Computed values

| formula | space group | theory | result |
|---|---|---|---|
| trigonal Mn$_{8}$VHf$_{3}$ | #156 | DFT (r2SCAN) | abs(m$_{spin}$) on V (SOC) 2.05 μ_B |
| NaAmGeO4 | Pnma | DFT (r2SCAN) | abs(m$_{spin}$) on Am (SOC) 5.17 μ_B; total spin moment (SOC included) 5.83 μB per formula unit |
| NpPS4 | I41/acd | DFT (r2SCAN) | abs(m$_{spin}$) on Np (SOC) 3.61 μ_B |
| trigonal PuSrLiCl$_{6}$ | #163 | r2SCAN+rVV10 | abs(m$_{spin}$) on Pu (SOC) 4.54 μ_B; total spin moment (SOC included) 4.86 μB per formula unit |